[HSE06-D3(BJ)//r2SCAN+rVV10] (10-10) LaCl3, reaction La* + 3 Cl* + 2 HBr(g) → La vacancy + LaClBr2(g) + 2 HCl(g) at a top La atom (originally bonded to 8 Cl), 1.96 nm² surface cell (remark: r2SCAN+rVV10 missed its lab check on which materials etch): overall energy of reaction per atom etched = 4.95 eV
[rev-vdW-DF2] solid Er2(C2H12B2N)6 (C2H12B2N has SMILES [BH3-][N+]([BH3-])(C)C), molecular crystal, space group Pna21, 4 formula units per primitive cell, an ordered model of a disordered crystal: density ρ = 1.417 g/cc, shortest lattice parameter = 9.244 angstrom, second-smallest lattice parameter, median(a, b, c) = 13.834 angstrom, longest lattice parameter = 28.040 angstrom
[r2SCAN ΔSCF] TaN(001)/m-HfO2(001)/TaN(001) MIM structure, O atom (bonded to 2 Hf at 1.89 to 2.12 Å and 1 Ta at 2.22 Å; 3.1 Å from the defect's centre; 2.0 Å into the monoclinic HfO2(001) from the electrode's outer plane) at Cl on O's site (2.2 Å into the monoclinic HfO2(001) from the electrode's outer plane) in a stack (remark: atoms' shifts narrowly missed their lab check; one small model of the interface; the stack has a lower, rebuilt form; the oxide's binding energies are probably too high): O 1s BE (vs. E_F, calibrated to one measured line) = 531.72 eV
[r2SCAN+rVV10//rev-vdW-DF2] reaction W((CH3)3CN)2(N(CH3)2)2(g) + 9 H2(g) → W(s) + 2 N2(g) + 12 CH4(g) (remark: this method missed its lab check, putting depositions too far uphill): ΔE_elec of reaction = -7.63 eV, Gibbs free energy of reaction at 200 °C and 1 bar partial pressure of each gas = -10.18 eV, Gibbs free energy of reaction at 300 °C and 1 bar partial pressure of each gas = -10.86 eV, Gibbs free energy of reaction at 400 °C and 1 bar partial pressure of each gas = -11.50 eV
[r2SCAN ΔSCF on r2SCAN+rVV10 geometries] clean (101) face of TiO2 in the anatase structure, Al atom (bonded to 2 C and Cl, and to O of the surface) of intact adsorbed AlMe2Cl, adsorbed at a surface density of 0.86 × 10¹⁴ per cm² (remark: not checked against measurements): Al 2p3/2 CLS (reference: Al bonded to 2 C and Cl in AlMe2Cl gas) = -2.09 eV, initial-state term of the Al 2p3/2 core-level shift versus Al with 2 C and Cl neighbours in AlMe2Cl vapour = -0.62 eV, relaxation part of the Al 2p3/2 core-level binding-energy shift relative to Al with 2 C and Cl neighbors in isolated gas-phase (CH3)2AlCl = -1.47 eV
[r2SCAN] single Mo interstitial in low-density amorphous SiO2, q = +2, average of the lowest-energy sites of the cells (remark: the glass is a bond-switching model): net Bader charge of Mo = 1.50 e, net spin moment = 4 μ_B
[r2SCAN] amorphous In-Ga mixed oxide with a molar In-to-Ga ratio of 1:1, O atom (bonded to 1 In and 2 Ga; 3.84 Å from the defect) (the lower in coupling of 2 such) at an O vacancy with one H 2.4 Å away (charge -1; as H on metal; the missing O was bonded to 1 In and 2 Ga; the metals nearest to the vacant site are Ga at 1.3 Å, In at 1.9 Å, Ga at 2.2 Å, Ga at 3.6 Å and In at 3.6 Å) (remark: such values missed their lab check; a learned potential made the glass; metals trap two of the electrons, and in HSE06 such forms are almost never as stable as charge +1): NQCC C_Q for ¹⁷O = 4.79 MHz, quadrupolar asymmetry parameter η_Q = 0.80
[r2SCAN+rVV10] antipolar o-HfO2 (Pbca) with Sn substituted at 6.25% of the cation sites, on a (111) polar-phase template at -2% epitaxial strain, in its own energetically favored orientation, one Hf30Sn2O64 quasirandom configuration: mean Bader net atomic charge on tin = 2.62 e, mean Bader net atomic charge on hafnium = 2.73 e, mean Bader net atomic charge on oxygen = -1.36 e
[LAK on r2SCAN geometries] amorphous In-Ga-Zn oxide (In:Ga:Zn = 1:4:1), Ga atom (bonded to 5 O at 1.89 to 2.06 Å), defect-free, quenched sample 3 (remark: such values missed their lab check; a learned potential made the glass; the sign means little, as η is near 1): nuclear quadrupole coupling constant C_Q of ⁷¹Ga = -12.6 MHz
[rev-vdW-DF2] GaN(10-10), with one NH2 on each top Ga and one H on each top N, band of the N-H stretch of weakly hydrogen-bonded NH bonded to three Ga (one mode per cell) at the reacting site after the step N-H* + HfCl4 → N-HfCl3* + HCl, 1.0 nm² cell (remark: the product may have lower forms): harmonic frequency = 3249 cm^-1
[r2SCAN] NbAl3 (niobium trialuminide) (I4/mmm, #139), D022, uniaxial [001] tension under a fixed hydrostatic tension of 2 GPa, all other stress components relaxed, stress and strain taken as increments from the hydrostatic state: stiffness of the softest long-wavelength acoustic mode at a tensile strain of 12.5% = 45.2 GPa, stiffness of the softest long-wavelength acoustic mode at a tensile strain of 15% = 37.3 GPa
[PBEsol (partly with r2SCAN force constants) + T-matrix and Boltzmann transport] 3C-SiC (F-43m), Co on Si's site, neutral, 1 unpaired electron, 1e20 defects/cm³ (remark: the same calculation in r2SCAN missed its lab check; leaves out scattering by the defect's spin or reorientation; rough, as its spin state depends on the k-points; rough, as an atom is too loosely held to be harmonic): average defect scattering rate of 2 THz phonons from the force-constant difference alone = 140 ns⁻¹, average defect scattering rate of 3 THz phonons from the force-constant difference alone = 140 ns⁻¹, average defect scattering rate of 4 THz phonons from the force-constant difference alone = 130 ns⁻¹, average defect scattering rate of 6 THz phonons from the force-constant difference alone = 110 ns⁻¹, average defect scattering rate of 8 THz phonons from the force-constant difference alone = 110 ns⁻¹, average defect scattering rate of 12 THz phonons from the force-constant difference alone = 71 ns⁻¹
[ωB97M-V/SMD//B3LYP-D4] cleavage of the Ge–O bond by aqueous F⁻ in the GeH(SiH3)2-OH cluster model of SiGe, associative pathway, 3 additional explicit waters, etchant concentration 1 mol/L (remark: this method missed its lab check; in ωB97M-V/SMD it lies below a neighboring minimum, so is no barrier from that side): Gibbs energy change from the separated reactants to transition state 2 (Ge–O bond scission accompanied by 2 hydrogen transfers) at 25 °C = 83.2 kJ/mol
[PBEsol on HSE06 geometries] alpha-quartz silica, nearest-neighbor Li_i–N_O pair, charge +1, spin 1/2, about C1 symmetry, nucleus: Si with 3 O at 1.60 to 1.61 Å and 1 N at 1.73 Å, 1.73 Å from the atom with the most spin (remark: the isotropic part lacks core polarization): isotropic hyperfine constant a(²⁹Si) = 31.2 MHz, b(²⁹Si) (A∥ = a + 2b) = -0.53 MHz
[RPBE ΔSCF on r2SCAN+rVV10 geometries] bare Cu(111), surface Cu atom (bonded to 9 Cu, and to B and Cl of the adsorbate; 0.1 Å above the adsorbate-free surface's top heavy atom) beside the adsorbed product of the step BCl3 → BCl2* + Cl*, coverage 1.14 per nm² (remark: its lab check passed, but had no case like this; the product may have lower forms): Cu 2p3/2 binding energy (referenced to the Fermi level, calibrated to one measured line) = 932.69 eV, Cu 2p3/2 core-level shift with respect to the substrate line = -0.12 eV
[HISS] monoclinic zirconia (P21/c, #14), Ir_Zr, spin magnetic moments of 0 and 1 μB in charge states -1 and -2, respectively (remark: a lower electronic state was found; one charge is never the lowest (negative U); such values missed their lab check): E_rel (q = -1, from the q = -2 geometry) = 3.16 eV
[optB88-vdW//rev-vdW-DF2] cyclo[CH2CH2CH2CHCH]* + * → cyclo[CH2CH2CHCHCH]* + H* on Si-terminated ZrSi2(021), Miller indices referred to axes with c < a < b (remark: the same calculation in rev-vdW-DF2 missed its lab check): E_a from the adsorbed reactant = 1.12 eV, transition-state energy relative to the gas-phase reactant = -0.17 eV
[optB88-vdW on rev-vdW-DF2 geometries] bare Ir(111), ordered monolayer of the carboxylic acid C13H10O2 (R-COOH → RCOO* + ½ H2, R = biphenyl-4-yl), 5.24 molecules per nm², 2 per cell (remark: not checked against measurements; noisy by about 0.05 eV): φ (uncoated substrate) = 5.77 eV
[rev-vdW-DF2 on r2SCAN+rVV10 geometries] silicon-rich hydrogenated amorphous silicon nitride (SiN:H) with 13% H (modelled as Si52N56H16), reaction Si-H + HCl → Si-Cl + H2 of one molecule with one Si-H bond, at one 1.49 Å bond picked as typical, with the attacked Si bonded to 1 H, 1 N and 2 Si, and the leaving H to 1 Si (remark: barely checked against measurements; the glass is a bond-switching model; probably about 0.2 eV too low, to judge by coupled cluster on molecules): energy of the activated complex relative to the free gas and the bare glass = 1.37 eV, barrier to reaction from the molecule's energetically most favourable state beside the bond = 1.44 eV
[r2SCAN] zircon (ZrSiO4), Ta_i, minimum-energy geometry along the jump path (remark: not checked against measurements): relaxation volume in charge state +2 with the Fermi level at the valence band maximum = 16.0 Å3, relaxation volume at charge +2, Fermi level at the bottom of the conduction band = 24.8 Å3
[r2SCAN] W replacing Si at the bcc Ta(110)/C54 TiSi2(001) coincidence interface, substituting on the most compressed Si site, one solute atom per 1.18 nm², matched at 6:15 surface cells, rotated by 10.7°, Ta strained by 1.6% and 0.2%, with a the shortest axis and c the longest (remark: not checked against measurements; an idealized interface, with no sites tried inside the Ta): segregation energy from substitutional solution in the TiSi2 bulk (negative when the solute is bound) = -0.96 eV
[r2SCAN] amorphous In-Zn mixed oxide with a molar In-to-Zn ratio of 5:1, 11 non-hydroxyl O atoms (those within 4 Å of the defect) at interstitial H (charge +1; as a hydroxyl; nearest metals In at 2.4 Å, In at 2.6 Å, Zn at 2.8 Å, In at 2.8 Å and In at 2.8 Å) (remark: not checked against measurements; a learned potential made the glass; without the cell's charged background, about 0.2 eV higher per unit of positive charge): average initial-state O 1s core-level binding energy shift relative to the same atoms in the defect-free structure = 0.17 eV
[r2SCAN] O_i point defect near the interface of a-Al2O3 on a-InGaZnO4, 3.0 Å into the amorphous InGaZnO4 from interface 2, bonded to 1 In + 1 O + 1 Zn at charge 0, bonded to 1 Al + 2 In + 1 Zn at charge -2, Fermi level at the VBM of amorphous InGaZnO4, against O2 molecules (remark: one site in one model; not checked against measurements): formation energy of the 0 charge state = 1.02 eV
[RPBE on r2SCAN geometries] HfB2 (hafnium diboride) (P6/mmm, #191), Mg impurity, chemical potentials bounded by the elemental phases or spontaneous vacancy formation, competing compounds not considered (remark: the same calculation in r2SCAN missed its lab check; may not be converged with the cell's size; this route is in doubt): activation energy for Hf-vacancy-mediated diffusion at equilibrium under Hf-rich conditions, referenced to the most stable site = 10.19 eV, equilibrium activation energy Q for diffusion via Hf vacancies in the B-rich limit, measured from its lowest-energy site = 7.25 eV
[harmonic transition-state theory on RPBE//rev-vdW-DF2] ring ligand loss from adsorbed Mo(cyclo[CCHCHCHCHCH])(C6H6) to give Mo(C6H6)* and cyclo[CCHCHCHCHCH]* on the Si termination of Mo5Si3(110): lg(k_fwd/s⁻¹) at 200 °C = 2.4, lg(k_fwd/s⁻¹) at 300 °C = 4.2, lg(k_fwd/s⁻¹) at 400 °C = 5.5, log10(k_rev/s⁻¹) at 300 °C, per site at unit coverages = -2.4
[r2SCAN+rVV10 with PBEsol's Born charges and ε∞] a (001) superlattice of perovskite BaTiO3 and BaZrO3, 3 and 1 cation planes in turn, stress-free, space group Pmc21, pseudocubic axes a ≤ b, single domain at 0 K and fixed strain (remark: this method missed its lab check; the cell is polar, so this may be a frozen ferroelectric's response): dielectric constant κ normal to the layers, averaged over the field range ±1 MV/cm = 81.0, induced dipole moment per unit volume perpendicular to the layers at 1 MV/cm = 7.08 μC cm⁻², dielectric energy density under a field of 1 MV/cm applied normal to the layers = 3.44 J/cm³
[HSE06 on r2SCAN geometries] amorphous 2:1:2 indium-gallium-zinc oxide, O atom (bonded to 2 In and 2 Zn; 3.15 Å from the defect) at an O vacancy (charge +2; the missing O was bonded to 3 In; nearest metals In at 2.3 Å, In at 2.4 Å, In at 2.5 Å, Zn at 3.2 Å and In at 3.4 Å) (remark: such values missed their lab check; a learned potential made the glass; includes a lasting rearrangement of the glass): NQCC C_Q for ¹⁷O = 2.28 MHz
[r2SCAN] hexagonal lanthanum oxide (P-3m1, #164), nearest-neighbor Va_O–Al_La pair, defect charge 0, O site with CN = 4, host d(O–La) = 2.37–2.45 Å (remark: such values missed their lab check): O 1s binding energy shift relative to defect-free bulk in the initial-state approximation (single atom 2.2 Å from the defect centre) = 0.21 eV, average change in oxygen 1s binding energy from its perfect-crystal value for 2 atoms 2.6 Å from the defect center (initial-state approximation) = 0.06 eV, initial-state O 1s core-level binding energy shift relative to the pristine crystal, averaged over 2 atoms at 3.3 Å from the defect center (lower value of 2 inequivalent site types at that distance) = -0.32 eV, average initial-state O 1s core-level shift (CLS, binding-energy scale) from pristine bulk for 2 atoms in the shell 3.3 Å from the defect center, higher in value of the shell's 2 environments = 0.10 eV, O 1s binding energy shift relative to defect-free bulk in the initial-state approximation (single atom 3.8 Å from the defect centre) = 0.12 eV, O 1s binding energy shift relative to defect-free bulk in the initial-state approximation (single atom 4.4 Å from the defect centre) = -0.31 eV
[HSE06 (partly with r2SCAN force constants) + T-matrix] α-beryllium oxide, Ge_Be, net charge +2 e (remark: not checked against measurements; the defect's scattering is probably a little low; a charged defect's resonance can depend on the cell's size): minimum resonant phonon-scattering frequency, sharp or broad, from the phase shifts δ(ω) = 5.3 THz
[TASK] interstitial H near the interface of SiO2 on Si(111), 2.0 Å into the amorphous SiO2 from interface 1, bonded to 1 O at charge +1, bonded to 1 Si at charge -1 (remark: one site in one model; one charge is only metastable; its rebonding leaves an atom further out short of a bond; the defect moves or rebonds away from this site; the same calculation in HSE06 missed its lab check): defect level (+1/0) above E_V of silicon = -0.43 eV
[ωB97M-V/SMD//B3LYP-D4 with no outer waters] dication [Ir(C2H3N3)(OH)(H2O)4]²⁺ in water, octahedral, singlet, ligand bound by 1 ring N, protonated at ring N; ligand, in any protonation state: 1,2,4-triazole: WBI(Ir–N_ring) = 0.53, Ir–OH Wiberg bond index = 0.58, minimum Ir–water Wiberg bond order = 0.28, greatest Ir–O_w Wiberg index among the water ligands = 0.39
[ωB97X-D3(BJ)] transition state of the gas-phase protolysis Co(EtCp)2 + CH3OH → Co(CH3O)(EtCp) + EtCpH, doublet path; EtCpH: 1-ethylcyclopentadiene: absolute value of the imaginary frequency = 1081 cm^-1, Hirshfeld charge of the first reactant fragment = 0.07 e, fragment spin population of reactant 1 = 0.99